DFT results

When ZnSb2O6 [C2/m] (at 5 GPa) is calculated with DFT-HSE06, the lattice constant a is 9.810 Å, the lattice constant b is 3.785 Å, the lattice constant c is 6.426 Å, the density is 6.333 g/cm³, the mean distance to the nearest neighbour is 1.917 Å and the shortest distance from Zn to its first shell of neighbours is 1.986 Å. In the lab, ZnSb2O6 (ordoñezite, P42/mnm) at ambient pressure shows a density of 6.635 g/cm³.
When K2NaUF6 (potassium sodium uranium fluoride) [No. 225] is calculated with DFT-HSE06, the net magnetic moment is 0.3 μB/atom.
When the Ti-Pt-Ag compound TiPtAg2 [No. 11] (constrained to the TiPtCo2 lattice) is calculated with DFT-r2SCAN, the computed band gap is 0.0 eV.
We ran DFT-HSE06 on La3Co2O7 [I4/mmm] (remark: doubtful) and found that its largest spin moment on one atom is 0.579 μB.
We ran DFT-PBEsol on HfMo3N4 (hafnium molybdenum nitride) [No. 12] ([001] axis strained by -3%, remaining dimensions unchanged) and found that its density of states within about 0.2 eV of the Fermi level is 0.353 states/eV per atom, its energy relative to the unstrained cell is 16.39 meV/atom and its uniaxial stress, positive in tension is -17.48 GPa.
When InGa3Al4N8 (indium gallium aluminum nitride) [No. 156] (pressurized to 6 GPa) is calculated with TASK, the computed band gap is 2.5 eV.
When Hf2NbGe2 [P4/mbm] is calculated with DFT-r2SCAN, the density is 10.97 g/cm³, the mean distance to the nearest neighbour is 2.637 Å, the lattice constant a is 6.930 Å, the lattice constant c is 3.750 Å and the mean distance from the Hf site to its 6 nearest neighbours is 2.785 Å.
When La2Ni2O7 (lanthanum nickel oxide) [No. 227] is calculated with DFT-HSE06, the bulk modulus is 184 GPa.
We ran DFT (LDA) on MgSnSe2 (magnesium tin selenide) [No. 12] and found that its volume is 24 Å³/atom.
We ran MACE-MPA-0 (machine-learned potential) on Ga2AlPSe3 [No. 8] and found that its formation energy is -0.6 eV/atom.
When the Sc-Hf-Ta-Ir compound Sc3Hf2TaIr6 [No. 65] is calculated with DFT-PBEsol, the formation energy is -0.9 eV/atom.
When MnAu6Ag2 [C2/m] (-2.4% biaxial strain in the (100) plane) is calculated with PET-OMat-S (machine-learned potential), the energy relative to the unstrained cell is 7.962 meV/atom and the mean in-plane stress, positive in tension is -2.920 GPa.
When Ti6Ga2Se (titanium gallium selenide) [No. 225] is calculated with DFT-HSE06, the shear modulus (Hill average) is 50.53 GPa, the Young's modulus (Hill average) is 132.3 GPa, the elastic constant C11 is 181.4 GPa, the elastic constant C12 is 82.79 GPa, the elastic constant C44 is 51.37 GPa and the Poisson's ratio (Hill average) is 0.309.
We ran vdW-DF3-opt1 on InSc3N4 [R3m] (+3.6% biaxial strain in the (0001) plane) and found that its computed band gap is 1.7 eV.
When Zn2SnSiAs4 [No. 82] is calculated with revTPSS (remark: doubtful: it includes the strain energy of another functional's geometry), the formation energy is -0.1 eV/atom.
We ran DFT-PBEsol on the Y-Zr-Co compound YZrCo2 [No. 123] and found that its volume is 17 Å³/atom.
When Cd2SnHg3Te6 (cadmium tin mercury telluride) [No. 8] is calculated with DFT-PBEsol, the density of states within about 0.4 eV of the Fermi level is 0.371 states/eV per atom.
When Zr6RuSi2 [P-62m] is calculated with DFT-r2SCAN, the density is 6.599 g/cm³, the mean distance to the nearest neighbour is 2.776 Å, the lattice constant a is 7.579 Å, the lattice constant c is 3.564 Å and the mean distance from the Si site to its 9 nearest neighbours is 2.883 Å.
We ran DFT-PBEsol on the Y-Sn compound YSn2 [No. 191] (remark: without LO-TO splitting) and found that its highest zone-center phonon frequency is 118 cm-1.
We ran PBEsol+DMFT on Pd2BiTe (palladium bismuth telluride) [No. 187] and found that its largest lasting moment of a d shell in the paramagnet is 0.019 μB, its largest instantaneous moment of a d shell is 0.705 μB and its mass enhancement of the quasiparticles is 1.022.
When 4H-zinc sulfide (shear strain of +3.6% between the [0001] and [1-100] directions) is calculated with vdW-DF2, the hole mass (harmonic mean over directions) is 0.392 m_e, the energy relative to the unstrained cell is 2.257 meV/atom and the shear stress is 0.922 GPa. As measured, unstrained ZnS (phase not stated) has a hole mass of 0.59 m_e.
When Ti2Ni7 [C2/m] is calculated with BLYP (remark: doubtful: it includes the strain energy of another functional's geometry), the formation energy is -0.3 eV/atom.
When Ta2TiSiC4 [No. 156] is calculated with DFT-r2SCAN, the formation energy is -0.2 eV/atom.
We ran optB88-vdW on Y2Zr2BiSb (yttrium zirconium bismuth antimonide) [No. 107] (remark: doubtful: it includes the strain energy of another functional's geometry) and found that its energy relative to the Cmcm order is -2.410 meV/atom.